Simulation summary

Q: What does HSE06 on r2SCAN geometries give for a Zn atom (bonded to 4 O; 3.95 Å from the defect) at an O vacancy holding two H (charge 0; as two H on metals; the missing O was bonded to 1 In, 1 Ga and 1 Zn; nearest metals Ga at 1.9 Å, Zn at 2.3 Å, In at 2.5 Å, Ga at 2.8 Å and Ga at 3.1 Å) in glassy InGaZnO₄ (remark: such values missed their lab check; a learned potential made the glass; includes a lasting rearrangement of the glass)?
A: The quadrupole coupling C_Q of ⁶⁷Zn is 27.6 MHz.